With r2SCAN meta-GGA, we obtain for the orthorhombic PdSn (010) surface (d<sub>slab</sub> = 7.9 Å) an electronic density of states near the Fermi level (within about 0.2 eV) of 0.390 states/eV per atom.